Calculated properties

- C (Fd-3m), interstitial C next to interstitial H, charge 0, Cs symmetry, local vibrational mode: the 6th highest of 7, an asymmetric C-C-C stretch: r²SCAN share of the mode's kinetic energy (on the defect's C) 0.48, share of the mode's kinetic energy (on a C 1.43 Å from the defect's C) 0.26, share of the mode's kinetic energy (on a C 1.44 Å from the defect's C) 0.20, share of the mode's kinetic energy (on the defect's H) 0.02, angle of the motion from a ⟨110⟩ direction (for the defect's C) 1 degrees
- monoclinic HfO2, Nb_Hf–Si_Hf, charge -1, spin 1, about C1 symmetry, nucleus: Si with 5 O at 1.69 to 1.86 Å, part of the defect, 3.26 Å from the atom with the most spin: HSE net spin on the atom (in its Voronoi cell) 0.019 electrons, net s spin on the atom (in its PAW sphere) 0.009 electrons, net p spin on the atom (in its PAW sphere) 0.006 electrons
- α-cristobalite SiO2(101) with 4.9 single silanols per nm², reaction O-SiH3* + OH → O-SiH2(OH)* + H (ligand's substitution by a radical; following O-H* + SiH3(NiPr2) → O-SiH3* + HNiPr2; the grafted Si is bonded to one O of the surface), 1.63 nm² cell: HSE06-D3(BJ)//r2SCAN+rVV10 theoretical gap of the thin slab with its surface states (before the step) 7.51 eV, highest occupied level of the slab (before the step, relative to vacuum) -8.86 eV, lowest unoccupied level of the slab (before the step, relative to vacuum) -1.35 eV, theoretical gap of the thin slab with its surface states (after the step, with any gaseous product gone) 7.55 eV, highest occupied level of the slab (after the step, with any gaseous product gone, relative to vacuum) -8.89 eV, lowest unoccupied level of the slab (after the step, with any gaseous product gone, relative to vacuum) -1.34 eV
- Ge, N_Ge–O_i, at the measured lattice, charge 0, spin 1/2, about C1 symmetry, nucleus: O with 2 Ge at 1.77 to 1.80 Å, part of the defect, 3.48 Å from the atom with the most spin: DD-PBE0 on HSE06 geometries (remark: rough, as it's sensitive to the k-mesh) isotropic ¹⁷O hyperfine coupling a -3.28 MHz, axial ¹⁷O hyperfine coupling b (A∥ = a + 2b) -0.76 MHz
- decomposition of adsorbed Mo(CH2CHCHCH2)3 to adsorbed Mo(CH2CHCHCH2)2 and adsorbed CH2CHCHCH2 on Mo(110) with 11.4 preadsorbed H atoms per nm², slab cell with a surface area of 1.75 nm²: rev-vdW-DF2 (remark: the barrier may be far too high, as the path may not begin at the reactant's lowest pose) Mo-C distance in the transition state (breaking bond) 3.04 Å, magnitude of the transition state's imaginary frequency (rigid slab) 251 cm-1, net Bader charge on the adsorbate in the transition state -2.36 e, zero-point correction to the forward barrier -0.12 eV
- dissociation of adsorbed Al(Me-amd)(C2H5)2 into adsorbed Al(C2H5)2 and adsorbed Me-amd on the Al/Rh-terminated (110) surface of RhAl, Me-amd: N,N'-dimethylacetamidinate: harmonic transition-state theory on RPBE//rev-vdW-DF2 (remark: only an estimate, as no saddle converged) log10 of the reaction probability per collision from the gas (300 °C) -12.9
- elementary step CH3CCHC* → CH2CCHC* + H* on the Al/Cu-terminated θ-CuAl2(101) surface: rev-vdW-DF2 (remark: not checked against measurements) reaction energy (each species adsorbed separately) 0.70 eV
- reaction BH3* + F* → BH2* + HF* on Rh(111) precovered with 11.9 F per nm², slab cell with a surface area of 1.01 nm²: rev-vdW-DF2 (remark: this method missed its lab check on clean surfaces' barriers; only an estimate, as no saddle converged) activation barrier from the separately adsorbed reactants 0.45 eV
- surface reaction Si2H6* → SiH3SiH2* + H* on silicon-terminated tetragonal WSi2(112) precovered with 4.0 N(CH3)2/nm², slab cell with a surface area of 1.24 nm²: RPBE//rev-vdW-DF2 (remark: not checked against measurements) reaction energy (each species adsorbed separately) -0.05 eV
- OH/H-terminated GaN(10-10) (OH on every top Ga, H on every top N) with 2.0 OH nm⁻² exchanged for Br, reaction OH(surface) + 1/2 Br2(g) → Br(surface) + 1/2 O2(g) + 1/2 H2(g), 0.99 nm² slab cell: rev-vdW-DF2//r2SCAN+rVV10 (remark: not checked against measurements) mean reaction energy (from zero up to this coverage) 1.36 eV
- Bi3SbTe6 (#166), B_i, alloy with ordered site occupancies: G₀W₀@r2SCAN + r2SCAN+rVV10 relaxation energies (remark: a lower state may be missing; spin-orbit coupling matters here, and is left out; not converged with the cell's size; not checked against measurements) transition level above valence band (+3/+1) 0.33 eV
- Ge–O scission by OH⁻(aq) in the Ge(OH)3-OSiH3 cluster representing the oxide of SiGe, 1 M etchant, 6 more waters treated explicitly, associative channel: r2SCAN-D4/SMD//B3LYP-D4 (remark: this method missed its lab check; the change with temperature is unreliable) log10 of the Eyring rate per bond in s⁻¹ (80 °C, 1 mol/L of etchant) 8.5
- amorphous gallium-zinc oxide (1:5 Ga:Zn), O atom (bonded to 1 Ga and 3 Zn; 3.41 Å from the defect) at an O vacancy (charge 0; the missing O was bonded to 1 Ga and 3 Zn; nearest metals Ga at 1.5 Å, Zn at 1.6 Å, Zn at 2.7 Å, Zn at 2.8 Å and Zn at 3.1 Å): r²SCAN (remark: not checked against measurements; a learned potential made the glass; with the core hole its sign may differ) initial-state O 1s binding-energy shift (relative to its element's mean in the defect-free film) 0.08 eV, initial-state O 1s binding-energy shift (relative to the same atom without the defect) -0.52 eV
- the aqueous cleavage of the Si-Si bond of Si(SiH3)(OH)2-SiH3 (a cluster model of silicon) by F⁻, 1 further explicit water, etchant at 1 mol/L, associative path: ωB97M-V/SMD//B3LYP-D4 (remark: this method missed its lab check; with so few waters the separated reactants lie too high, so the etchant seems too reactive) electronic energy of the reactant complex relative to the separated reactants -62.4 kJ/mol, electronic energy of the first transition state relative to the separated reactants (Si-F forms) -50.4 kJ/mol, electronic energy of the first intermediate relative to the separated reactants (adduct) -61.2 kJ/mol, electronic energy of the second transition state relative to the separated reactants (Si-Si breaks) -43.5 kJ/mol, electronic energy of the second intermediate relative to the separated reactants (with the bond broken and a new group on the center) -56.0 kJ/mol, electronic energy of the third transition state relative to the separated reactants (H transfer) -41.1 kJ/mol
- protolysis reaction Ga(CH3)3(g) + HN(CH3)2(g) → Ga(N(CH3)2)(CH3)2(g) + CH4(g): PW6B95-D3(BJ)//ωB97X-D3(BJ) (remark: the same calculation in ωB97M-V missed its lab check on activation energies) activation enthalpy at 298 K (from separated reactants, singlet path) 56.6 kJ/mol
- coherent epitaxial film of Al0.25Ga0.75N on the (0001) surface of GaN, N vacancy (charge +3; 3.5 Å into the Al0.25Ga0.75N from the interface at the Ga face (0001) of GaN; nearest its centre are Ga at 2.4 Å, Ga at 2.4 Å and Ga at 2.4 Å) in a stack: PBEsol on HSE06 geometries (remark: atoms' shifts narrowly missed their lab check; one small model of the interface; the alloy is an ordered stand-in) initial-state Ga 2p binding-energy shift caused by the defect (mean over 3 atoms 2.4 Å from the defect's centre) 1.93 eV, initial-state Al 2p binding-energy shift caused by the defect (one atom 2.7 Å from the defect's centre) 1.44 eV, initial-state N 1s binding-energy shift caused by the defect (mean over 3 atoms 3.1 Å from the defect's centre) 0.89 eV, initial-state N 1s binding-energy shift caused by the defect (mean over 6 atoms 3.2 Å from the defect's centre, the lower in value of 2 sorts there) 1.22 eV, initial-state N 1s binding-energy shift caused by the defect (mean over 3 atoms 3.2 Å from the defect's centre, the higher in value of 2 sorts there) 1.29 eV, initial-state Al 2p binding-energy shift caused by the defect (one atom 3.2 Å from the defect's centre) 1.18 eV
- 2H-MoS2 (P63/mmc), Ta on Mo's site next to interstitial H, 2H polytype, at the measured lattice, charge 0, atom: Mo with 1 H at 1.83 Å and 6 S at 2.39 to 2.44 Å, 1.8 Å from the defect: r2SCAN ΔSCF (remark: such values missed their lab check, which had only other elements) core-level Mo 3d binding-energy shift (relative to the perfect crystal) 0.33 eV, initial-state part of the Mo 3d shift (relative to the perfect crystal) 0.31 eV, final-state (screening) part of the Mo 3d shift (relative to the perfect crystal) 0.02 eV
- diamond cubic Si (Fd-3m), interstitial Ru, net spin 1 μB at charge +1 and 2 μB at charge 0: DD-r2SCAN mass-weighted displacement ΔQ between the charge states (+1/0) 0.64 amu^½ Å, largest displacement of an atom between the charge states (+1/0) 0.03 Å
- I abstraction from adsorbed SiI2N(C(CH3)(NCH3))(CH3), giving SiIN(C(CH3)(NCH3))(CH3)* and I*, on Ni/Si-terminated NiSi(010) (axes b < a < c): r2SCAN+rVV10//rev-vdW-DF2 (remark: not checked against measurements) reaction energy (each species adsorbed separately) -0.64 eV
- polar orthorhombic (Pca21) Hf0.5Zr0.5O2 with Ba on 6.25% of the cation sites and W on 6.25% of the cation sites, stress-free, one quasi-random Hf14Zr14Ba2W2O64 cell, uniform polarization reversal through the tetragonal structure: r2SCAN+rVV10 (remark: the tetragonal structure is distorted) volume per cation site (at the transition state) 34.88 Å³, theoretical band gap (at the transition state) 3.0 eV
- cubic Y2O3, Bi_Y, ground-state configuration in each charge state: r²SCAN (remark: not checked against measurements) relaxation volume (charge -2, Fermi level at the valence band top) 16.5 Å³, relaxation volume (charge -2, Fermi level at the conduction band bottom) 7.8 Å³, slope of the formation energy with tensile biaxial strain in the (001) plane (charge -2, Fermi level at the valence band top, minimum over orientations) -161 meV/%, slope of the formation energy with tensile biaxial strain in the (001) plane (charge -2, Fermi level at the valence band top, maximum over orientations) -149 meV/%, slope of the formation energy with tensile strain under uniaxial stress along [110] (charge -2, Fermi level at the valence band top, minimum over orientations) -78 meV/%, slope of the formation energy with tensile strain under uniaxial stress along [110] (charge -2, Fermi level at the valence band top, maximum over orientations) -42 meV/%
- reaction Co(iPr-amd)2(g) + CH3CH2OH(g) → Co(s) + 2 HiPr-amd(g) + CH3CHO(g), HiPr-amd: N,N'-diisopropylacetamidine, iPr-amd: N,N'-diisopropylacetamidinate: RPBE//rev-vdW-DF2 (remark: this method missed its lab check, putting depositions too far uphill) electronic reaction energy -1.17 eV, reaction free energy with each gas at 1 bar (200 °C) -2.22 eV, reaction free energy with each gas at 1 bar (300 °C) -2.42 eV, reaction free energy with each gas at 1 bar (400 °C) -2.62 eV
- a 2-atom Ni cluster on 4H-SiC(0001), with one H on each top Si atom, lowest form found, including any reaction with the surface: rev-vdW-DF2 (remark: the same calculation in r2SCAN+rVV10 missed its lab check; it reacts with the surface, and a lower structure may well be missing; the program warned about an electronic state) binding energy per atom against free atoms (positive if bound) 3.33 eV
- a Si dangling bond (backed by three O) near the interface of SiO2 on Si(001) (model 3), 3.6 Å into the amorphous SiO2 from interface 2, total charge 0, reaction: Si• + H2O → Si-OH + H: HISS + transition-state theory with a kT/h prefactor (remark: one path at one site in one model; the bonds that change differ from those named; the products have a lower arrangement; not checked against measurements) log10 of the zero-point-corrected reverse rate per second (at 125 °C) -0.4, log10 of the zero-point-corrected reverse rate per second (at 400 °C) 5.3
- β-Si3N4(0001) with NH2 and NH coverages of 6.0 and 6.0 nm⁻², band of the antisymmetric N-H stretch of weakly hydrogen-bonded NH2 bonded to Si (6 modes per cell) at the reacting site before the step N-H* + HfBr4 → N-HfBr3* + HBr, 1.5 nm² per periodic cell: GGA-PBEsol (remark: not checked against measurements; rough, from few k-points) infrared intensity (per cell, summed over both in-plane directions) 210 km/mol
- amorphous gallium-zinc oxide (1:1 Ga:Zn), Zn atom (with a share of the trapped electrons; neighbours O at 1.95, 1.98 and 2.03 Å; nearest metal Zn at 2.48 Å; 2.08 Å from the defect) at an O vacancy (charge 0; the missing O was bonded to 1 Ga and 3 Zn; nearest metals Zn at 1.4 Å, Zn at 1.8 Å, Zn at 2.1 Å, Ga at 2.2 Å and Ga at 3.5 Å): r²SCAN (remark: not checked against measurements; a learned potential made the glass; with the core hole its sign may differ) initial-state Zn 1s binding-energy shift (relative to its element's mean in the defect-free film) 0.54 eV, initial-state Zn 1s binding-energy shift (relative to the same atom without the defect) 0.30 eV
- IrAl (#221), Nb diffusion via vacancies, substitutional on the Al site, paired with V_Al: PBEsol on r2SCAN geometries (remark: not checked against measurements; activation energies built on it missed their lab check) migration barrier (in all three dimensions) 3.56 eV, top of the highest hop in which the guest moves (above the lowest guest-vacancy pair) 3.56 eV
- hexagonal La2O3 (#164), Cu_La, charge +1, spin 1/2, about C1 symmetry, nucleus: La with 7 O at 2.29 to 2.70 Å, 2.68 Å from the atom with the most spin: PBEsol on HSE06 geometries (remark: a lower, rearranged state exists; the isotropic part lacks core polarization) isotropic ¹³⁹La hyperfine coupling a -27.1 MHz, axial ¹³⁹La hyperfine coupling b (A∥ = a + 2b) 23.7 MHz
- CH3OH adsorbed on Ru(0001) precovered with 9.8 O per nm², 1.02 nm² cell: RPBE//rev-vdW-DF2 (remark: the same calculation in rev-vdW-DF2 missed its lab check on clean surfaces) adsorption energy (negative if bound) -0.33 eV, change in adsorption energy from the clean surface (positive if weaker) -0.21 eV
- low-k OSG Si-C scission by F⁻(aq) with NH4⁺(aq) (cluster model Si(OSiH3)(OH)2-CH3), 3 extra explicit H2O, [preassociated etchant] = 1 M, associative mechanism: ωB97M-V/SMD//B3LYP-D4 (remark: this method missed its lab check; the change with temperature is unreliable) Gibbs energy barrier at 80 °C (largest rise from the reactants or any minimum reached first) 175.2 kJ/mol, log10 of the Eyring rate per bond in s⁻¹ (80 °C, 1 mol/L of preassociated etchant) -13.0
- amorphous SiO2 film on amorphous InGaZnO4, O atom (bonded to 1 H at 0.97 Å, 1 Ga at 1.89 Å and 1 In at 2.22 Å; bonded to the added H; 6.3 Å into the amorphous InGaZnO4 from the interface) at C on O's site with added H (charge +7; 4.5 Å into the amorphous InGaZnO4 from the interface) in a stack: r2SCAN ΔSCF on HSE06 geometries (remark: atoms' shifts narrowly missed their lab check; one small model of the interface; includes a wider rearrangement of the stack; an unsure alignment; atoms move off their sites) core-level O 1s binding-energy shift (relative to the same atom without the defect) 1.91 eV
- amorphous SrTiO3, reaction Ti-O + HCl → Ti-Cl + H-O of one molecule with one Ti-O bond, at one 2.12 Å bond picked as typical, with the attacked Ti bonded to 5 O, and the leaving O to 2 Ti and 2 Sr at angles of 97°, 100° and 134° to the bond: rev-vdW-DF2 on r2SCAN+rVV10 geometries (remark: the same calculation in r2SCAN+rVV10 missed its lab check on reaction energies; a learned potential made the glass; other bonds change too; the search is unsure in glasses with a metal; the molecule falls apart with no barrier) reaction energy (from the free gas and the empty glass, negative if favourable) 0.01 eV